Computed values

According to DFT (PBEsol), a (110)-oriented film of Mg-Y-Ag compound MgY2Ag (~10 Å thick, outermost Ag replaced by Au) has a DOS near E_F (about ±0.2 eV) of 1.060 states/eV per atom.